Calculated properties

We ran HSE06 ΔSCF on r2SCAN+rVV10 geometries on an Ir atom (in C10H14IrO4; bonded to 4 O, and to 2 N of the surface) of the adsorbed product of the step N-H* + Ir(acac)3 → N-Ir(acac)2* + Hacac on β-Si3N4(0001) with 6.0 NH2 and 6.0 NH per nm² (coverage 0.67 per nm²) (remark: its lab check passed, but had no case like this; its calibration, in a metal, may not carry over; the product may have lower forms; less sure for a transition metal in a compound) and found that its binding energy Eb of the iridium 4f7/2 level with respect to the vacuum level of the surface without adsorbates (calibrated to one measured line) is 66.24 eV.

When the Cu vacancy on Al-terminated D513 Cu2Al3(0001) (unreconstructed) is calculated with DFT (PBEsol) (remark: not checked against measurements; its lowest form is Al vacancy plus Al on Cu's site; another, rearranged cut of this plane is lower; this ideal face wouldn't be stable in equilibrium), the effective formation energy at 300 °C relative to the stoichiometric bulk crystal is 1.08 eV.

We ran r2SCAN+rVV10//rev-vdW-DF2 on RuCp2 adsorbed on Ru(0001) precovered with 1.3 (Cp) per nm² (surface cell area 1.59 nm²) (remark: the same calculation in rev-vdW-DF2 missed its lab check on clean surfaces) and found that its adsorption energy (negative values indicate binding) is -0.88 eV.

We ran ωB97M-V//ωB97X-D3(BJ) on the gas-phase protolysis SiH3N(CH3)2 + CH3OH → SiH2(N(CH3)2)(OCH3) + H2 (remark: this method missed its lab check on activation energies) and found that its enthalpy barrier at 298 K with respect to the free reactants on the singlet potential energy surface is 108.4 kJ mol⁻¹.